Calculated properties

- KSc2Br6 [P-31m]: PET-OMat-S (machine-learned potential) energy of formation -1.83 eV/atom
- magnesium hexafluorostannate (MgSnF6) [Fm-3m], on the lattice of MgTiF6: r2SCAN (remark: doubtful) mean distance to the nearest neighbour 1.903 Å